Computed values

When orthorhombic Ba2Pd2Pt in Immm is calculated with r2SCAN meta-GGA, the reflectivity for light of wavelength 450 nm is 46 %, the reflectivity for light of wavelength 550 nm is 43 %, the reflectivity for light of wavelength 633 nm is 44 % and the reflectivity for light of wavelength 650 nm is 44 %.
We ran r2SCAN meta-GGA on hexagonal Pt3Yb5 in P63/mcm and found that its PDOS(E_F) of ytterbium 5d orbitals per eV per atom of Yb is 0.18, its PDOS(E_F) of ytterbium 4f orbitals per eV per atom of Yb is 1.28 and its PDOS(E_F) of platinum 5d orbitals per eV per atom of Pt is 0.10.
We ran r2SCAN meta-GGA on triclinic F6Rb3Ru in P-1 and found that its electron band mass is 23.00 m₀.
We ran r²SCAN+rVV10 on triclinic C6H7K2NO9S in P-1 and found that its single-crystal elastic constant C45 is -1.7 GPa, its single-crystal elastic constant C46 is -2.3 GPa and its single-crystal elastic constant C56 is 0.1 GPa.
When Au10In3 in P63/m is calculated with r2SCAN meta-GGA, the mean Bader charge on gold atoms is -0.28 e and the mean Bader charge on indium atoms is 0.95 e.
When the 193Ir Mössbauer spectrum of YIrZn2 in Pnma is calculated with r2SCAN meta-GGA, the Ir isomer shift relative to Ir metal is 0.89 mm/s.
When Rb2PtI4Cl2 in C2/m is calculated with r²SCAN+rVV10, the shortest Pt–Cl bond length is 2.35 angstrom, the shortest Pt–I bond length is 2.69 angstrom and the shortest Rb–Cl bond length is 3.34 angstrom.
We ran r²SCAN+rVV10 on TiBi4 in Ibam and found that its mean Bader charge on titanium atoms is 0.99 e and its mean Bader charge on bismuth atoms is -0.25 e.
We ran r2SCAN meta-GGA on Zn4InGa in F-43m and found that its density of states at the Fermi level is 0.32 per eV per atom.
When trigonal Cl6GeKY in P-31c is calculated with r²SCAN+rVV10, the Cl quadrupolar coupling magnitude is 10.7 MHz and the highest nuclear quadrupole resonance frequency of chlorine is 6.05 MHz.
When ZnHf(SO4)3 in R3c is calculated with r2SCAN meta-GGA, the Hf quadrupolar coupling magnitude is 170 MHz, the highest nuclear quadrupole resonance frequency of hafnium is 36.3 MHz, the electric field gradient V_zz at S is -3.85 ×10²¹ V/m², the η of the EFG at S is 0.34, the S quadrupolar coupling magnitude is 6.46 MHz and the highest nuclear quadrupole resonance frequency of sulfur is 3.29 MHz.
When hexagonal C2GeNb4P in P-6m2 is calculated with r2SCAN meta-GGA, the ε_2 at 3 eV excluding the intraband (Drude) term is 15 and the ε_2 at 5 eV excluding the intraband (Drude) term is 11.
We ran r²SCAN shifted to the HSE06 gap on monoclinic B2Bi4O9 in P21/c and found that its direct-transition absorption onset at α = 1 × 10⁴ cm⁻¹ is 4.27 eV, its computed optical absorption onset relative to E_g is 0.27 eV, its direct-transition absorption onset at α = 10 × 10⁴ cm⁻¹ is 4.73 eV, its α_direct at λ = 589 nm is 0.00 per μm and its theoretical maximum power conversion efficiency of a 0.5 μm thick solar cell from direct absorption is 0.0 %.
When tetragonal AlAu2CaSi in I-4m2 is calculated with r2SCAN meta-GGA, the modulus of elasticity in shear is 27.8 GPa, the Young's modulus (Y) is 75.7 GPa, the ν is 0.36, the volumetric mass density is 8.26 g/cm^3, the K is 90.4 GPa and the A^U is 0.51.
We ran r2SCAN meta-GGA on tetragonal Ga2Hf2Ti in P4/mbm and found that its net magnetic moment μ is 0.0 Bohr magnetons per atom.
When orthorhombic Ba4PtSi3 in Pmm2 is calculated with r2SCAN meta-GGA, the modulus of elasticity in shear is 14.7 GPa, the Young's modulus (Y) is 38.5 GPa, the ν is 0.31, the volumetric mass density is 5.43 g/cm^3, the K is 32.6 GPa and the A^U is 0.58.
We ran r2SCAN meta-GGA on trigonal Ba3O9ScSn2 in P-3m1 and found that its modulus of elasticity in shear is 82.5 GPa, its Young's modulus (Y) is 208 GPa, its ν is 0.26, its volumetric mass density is 6.49 g/cm^3, its K is 146 GPa and its A^U is 0.03.
We ran r2SCAN meta-GGA on La2NiCu3Sb4 in P-4m2 and found that its shortest Cu–Sb bond length is 2.52 angstrom, its shortest Ni–Sb bond length is 2.62 angstrom and its shortest La–Ni bond length is 3.31 angstrom.
We ran r²SCAN+rVV10 on orthorhombic BaCdK2P2 in Pmc21 and found that its hull distance is 0.0 meV atom⁻¹, its cohesion energy is 2.80 eV atom⁻¹ and its volumetric mass density is 3.82 g/cm^3.
We ran r2SCAN meta-GGA on orthorhombic Ca3MnP3 in Imm2 and found that its single-crystal elastic constant C11 is 109 GPa, its single-crystal elastic constant C12 is 27.7 GPa, its single-crystal elastic constant C13 is 42.2 GPa, its single-crystal elastic constant C22 is 99.3 GPa, its single-crystal elastic constant C23 is 39.1 GPa and its single-crystal elastic constant C33 is 94.1 GPa.
When Cu2CdF8 in I422 is calculated with r2SCAN meta-GGA, the basal-plane hole effective mass is 8.0 m₀ and the c-axis hole effective mass is 28 m₀.
We ran r2SCAN meta-GGA on orthorhombic Mg3MnN3 in Cmcm and found that its 3d orbital population per Mn atom (occupied states) is 5.4, its centroid of the occupied Mn 3d PDOS (E_VBM = 0) is -2.88 eV, its 2p orbital population per N atom (occupied states) is 4.7 and its centroid of the occupied N 2p PDOS (E_VBM = 0) is -3.63 eV.
When orthorhombic PdTeY2 in Cmcm is calculated with r²SCAN+rVV10, the 4d orbital population per Y atom (occupied states) is 2.0, the Y 4d-band center vs. E_F (occupied states) is -2.49 eV, the 4d orbital population per Pd atom (occupied states) is 9.3, the Pd 4d-band center vs. E_F (occupied states) is -3.38 eV, the 5s orbital population per Te atom (occupied states) is 1.6 and the Te 5s-band center vs. E_F (occupied states) is -12.34 eV.
When hexagonal Co3Sc in P63/mmc is calculated with r2SCAN meta-GGA, the average Bader volume of Sc is 10.7 Å^3 and the average Bader volume of Co is 14.1 Å^3.
When Y2MnCuC in P4/mmm is calculated with r2SCAN meta-GGA, the unscreened Drude ħω_p is 2.92 eV, the minimum unscreened plasma energy over polarizations is 2.82 eV, the lowest plasmon energy is 13.62 eV, the solar absorptivity of the opaque material is 51 %, the T_lum (film thickness 10 nm) is 33 % and the width of the hyperbolic frequency range is 0.00 eV.
When monoclinic As2Sr in P21/c is calculated with r²SCAN+rVV10, the mean Bader charge on strontium atoms is 1.45 e and the mean Bader charge on arsenic atoms is -0.73 e.
We ran r2SCAN meta-GGA on CoNi2PdAl4 in R-3m and found that its shortest Ni–Al bond length is 2.44 angstrom, its shortest Co–Al bond length is 2.45 angstrom and its shortest Pd–Al bond length is 2.55 angstrom.
When monoclinic Mg2O10P2U in C2/m is calculated with r2SCAN meta-GGA, the 6d orbital population per U atom (occupied states) is 1.7, the centroid of the occupied U 6d PDOS (E_VBM = 0) is -3.69 eV, the 5f orbital population per U atom (occupied states) is 2.5, the centroid of the occupied U 5f PDOS (E_VBM = 0) is -2.06 eV, the 3p orbital population per P atom (occupied states) is 1.0 and the centroid of the occupied P 3p PDOS (E_VBM = 0) is -4.93 eV.
We ran r2SCAN meta-GGA on orthorhombic Ga4IrNiSr2 in Amm2 and found that its unscreened Drude ħω_p is 3.90 eV, its minimum unscreened plasma energy over polarizations is 2.79 eV, its lowest plasmon energy is 12.95 eV, its Q_LSP (−ε′/ε″) at 633 nm is 0.66, its solar absorptivity of the opaque material is 41 % and its T_lum (film thickness 10 nm) is 42 %.
When YAc(CN2)3 in R3 is calculated with r²SCAN+SOC, the spin splitting ΔE_VB is 28 meV, the spin splitting of the conduction band is 2 meV and the spin-splitting parameter α of the conduction band is 0.06 eV Å.
We ran r²SCAN+rVV10 on rhombohedral CH6F6N3P in R-3m and found that its single-crystal elastic constant C11 is 59.7 GPa, its single-crystal elastic constant C12 is 23.2 GPa, its single-crystal elastic constant C13 is 8.0 GPa, its single-crystal elastic constant C33 is 25.3 GPa, its single-crystal elastic constant C44 is 3.4 GPa and its single-crystal elastic constant C14 is 1.6 GPa.
We ran r2SCAN meta-GGA on tetragonal Ag2Pd5Sn in I4/mmm and found that its C_abs/V of a small sphere in water (400–700 nm) is 19 μm²/μm³ and its C_abs/V of a small sphere in water (700–1350 nm) is 3.7 μm²/μm³.